Computed values

- Ca11Al14O32 (C2): r²SCAN average Bader volume of Ca 13.1 Å3, average Bader volume of Al 3.6 Å3, average Bader volume of O 19.2 Å3
- Tl2CeNp2Se6 (C2/m, #12): r2SCAN+rVV10 average Bader volume of Tl 32.6 Å3, average Bader volume of Ce 20.8 Å3, average Bader volume of Np 21.6 Å3, average Bader volume of Se 36.2 Å3
- Ca8As3PI4 (R-3m, #166): r2SCAN+rVV10 average Bader volume of Ca 14.9 Å3, average Bader volume of As 42.6 Å3, average Bader volume of P 40.7 Å3, average Bader volume of I 48.5 Å3
- ZnIn2SeS3 (P1, #1): r2SCAN+rVV10 average Bader volume of Zn 13.7 Å3, average Bader volume of In 19.1 Å3, average Bader volume of Se 31.9 Å3, average Bader volume of S 29.1 Å3
- Y5ScAs6 (C2/m, #12): r²SCAN average Bader volume of Y 15.4 Å3, average Bader volume of Sc 11.8 Å3, average Bader volume of As 33.2 Å3
- Ca2YAg9 (R-3m, #166): r²SCAN average Bader volume of Ca 15.0 Å3, average Bader volume of Y 19.0 Å3, average Bader volume of Ag 22.6 Å3
- AuInS2 (P63/mmc): r²SCAN average Bader volume of Au 30.5 Å3, average Bader volume of In 15.2 Å3, average Bader volume of S 24.8 Å3
- chromium metal (Im-3m, #229): r²SCAN average Bader volume of Cr 13.0 Å3
- C6H8N2O4S (P21/m, #11): r2SCAN+rVV10 average Bader volume of C 7.8 Å3, average Bader volume of H 3.9 Å3, average Bader volume of O 17.1 Å3, average Bader volume of N 14.3 Å3, average Bader volume of S 23.9 Å3
- Mg8In2Ga (Immm, #71): r²SCAN average Bader volume of Mg 9.4 Å3, average Bader volume of In 58.1 Å3, average Bader volume of Ga 51.0 Å3
- Co4RhIr (F-43m, #216): r²SCAN average Bader volume of Co 9.9 Å3, average Bader volume of Rh 15.1 Å3, average Bader volume of Ir 17.5 Å3
- Rb2Pd3Se4 (Fddd, #70): r2SCAN+rVV10 average Bader volume of Rb 27.8 Å3, average Bader volume of Pd 20.3 Å3, average Bader volume of Se 29.9 Å3
- Sc3Se2 (Pnma, #62): r²SCAN average Bader volume of Sc 14.2 Å3, average Bader volume of Se 28.6 Å3
- Ta3V8Mo (P3m1, #156): r²SCAN average Bader volume of Ta 17.7 Å3, average Bader volume of V 13.0 Å3, average Bader volume of Mo 19.3 Å3
- Mg8Pd2Ag (Cm, #8): r²SCAN average Bader volume of Mg 7.8 Å3, average Bader volume of Pd 50.4 Å3, average Bader volume of Ag 46.9 Å3
- Cs2Bi2US6 (C2/m, #12): r2SCAN+rVV10 average Bader volume of Cs 37.7 Å3, average Bader volume of Bi 22.2 Å3, average Bader volume of U 19.9 Å3, average Bader volume of S 32.5 Å3
- ScCo2Zn10 (Cmcm, #63): r²SCAN average Bader volume of Sc 12.0 Å3, average Bader volume of Co 13.4 Å3, average Bader volume of Zn 14.4 Å3
- CaPd4Ag (F-43m): r²SCAN average Bader volume of Ca 12.7 Å3, average Bader volume of Pd 18.3 Å3, average Bader volume of Ag 19.7 Å3
- Ta6CoAl2 (P-62m, #189): r²SCAN average Bader volume of Ta 17.6 Å3, average Bader volume of Co 15.4 Å3, average Bader volume of Al 14.2 Å3
- GaSiSe (R-3m, #166): r2SCAN+rVV10 average Bader volume of Ga 16.4 Å3, average Bader volume of Si 20.6 Å3, average Bader volume of Se 32.4 Å3
- LiAg2PdBr6 (P1, #1): r2SCAN+rVV10 average Bader volume of Li 3.9 Å3, average Bader volume of Ag 21.6 Å3, average Bader volume of Pd 15.6 Å3, average Bader volume of Br 32.6 Å3
- Ba3SrSi8O8N8 (P1, #1): r²SCAN average Bader volume of Ba 24.2 Å3, average Bader volume of Sr 18.2 Å3, average Bader volume of Si 3.1 Å3, average Bader volume of O 16.5 Å3, average Bader volume of N 16.4 Å3
- Rh3PtGa2 (P2/m, #10): r²SCAN average Bader volume of Rh 15.2 Å3, average Bader volume of Pt 16.4 Å3, average Bader volume of Ga 10.8 Å3
- half-Heusler MgPdSb (F-43m): r²SCAN average Bader volume of Mg 6.3 Å3, average Bader volume of Pd 25.6 Å3, average Bader volume of Sb 30.4 Å3
- La3MgCo (Pm-3m): r²SCAN average Bader volume of La 30.7 Å3, average Bader volume of Mg 42.7 Å3, average Bader volume of Co 21.8 Å3
- TiIrTe4 (P2/m, #10): r2SCAN+rVV10 average Bader volume of Ti 10.8 Å3, average Bader volume of Ir 19.7 Å3, average Bader volume of Te 32.6 Å3
- V3OF7 (C2221, #20): r2SCAN+U average Bader volume of V 8.3 Å3, average Bader volume of O 17.2 Å3, average Bader volume of F 14.2 Å3
- CaPt3P (I4mm, #107): r²SCAN average Bader volume of Ca 12.3 Å3, average Bader volume of Pt 20.5 Å3, average Bader volume of P 13.3 Å3
- Ba5RhSb2 (Pbam, #55): r2SCAN+rVV10 average Bader volume of Ba 31.5 Å3, average Bader volume of Rh 42.7 Å3, average Bader volume of Sb 53.5 Å3
- CaCo2As2 (I4/mmm, #139): r²SCAN average Bader volume of Ca 13.2 Å3, average Bader volume of Co 13.1 Å3, average Bader volume of As 20.8 Å3
- CaMgZnF6 (P-31c, #163): r²SCAN average Bader volume of Ca 12.0 Å3, average Bader volume of Mg 4.4 Å3, average Bader volume of Zn 8.5 Å3, average Bader volume of F 14.9 Å3
- Rb2AcBiSe4 (P2/m, #10): r2SCAN+rVV10 average Bader volume of Rb 29.2 Å3, average Bader volume of Bi 25.0 Å3, average Bader volume of Ac 25.8 Å3, average Bader volume of Se 40.3 Å3